Simulation summary

rhombohedral DyLu2Co9 (R-3m) by r2SCAN meta-GGA → ρ 10.15 g cm⁻³, signed distance to the hull of all other phases (positive above) 2 meV/atom, total DOS at the Fermi energy 1.01 per eV per atom
orthorhombic Mn5Fe2S8 (Aea2) by r2SCAN meta-GGA → ρ 3.34 g cm⁻³, signed distance to the hull of all other phases (positive above) 32 meV/atom, cohesive energy (E_coh) 4.17 eV/atom